DFT results

With r2SCAN, we obtain for HgAs2O6 (No. 162) a mean mass of the heavier carrier of 1.05 mₑ.
With r²SCAN+rVV10, we obtain for ZnSiSbAs (No. 9) a mean mass of the heavier carrier of 0.29 mₑ.
Calculations on RhSeCl (No. 186) with r²SCAN+rVV10 yield a mean mass of the heavier carrier of 1.90 mₑ.
With r2SCAN, we obtain for Ca2InNbO6 (P21/c) a mean mass of the heavier carrier of 4.56 mₑ and a ratio of the heavier carrier's mean mass to the lighter one's of 4.40.
Calculations on vacancy-ordered double perovskite Rb2HfBr6 (Fm-3m) with r²SCAN+rVV10 yield a mean mass of the heavier carrier of 1.64 mₑ and a ratio of the heavier carrier's mean mass to the lighter one's of 1.11.
With r2SCAN, we obtain for Si3P2 (Imma) a mean mass of the heavier carrier of 0.35 mₑ.
Calculations on Ga7Si2P7 (No. 25) with r2SCAN yield a mean mass of the heavier carrier of 0.44 mₑ.
Calculations on CsSnAs3O6 (No. 146) with r2SCAN yield a mean mass of the heavier carrier of 1.56 mₑ and a ratio of the heavier carrier's mean mass to the lighter one's of 1.05.
Calculations on TlNbS3 (No. 62) with r²SCAN+rVV10 yield a mean mass of the heavier carrier of 1.30 mₑ.
Calculations on Ca3Al2As4 (No. 58) with r²SCAN+rVV10 yield a mean mass of the heavier carrier of 0.51 mₑ.
With r2SCAN, we obtain for 2H-LiNbS2 a mean mass of the heavier carrier of 0.62 mₑ.
Calculations on CsNbB2O6 (Pmn21) with r2SCAN yield a mean mass of the heavier carrier of 2.42 mₑ and a ratio of the heavier carrier's mean mass to the lighter one's of 2.22.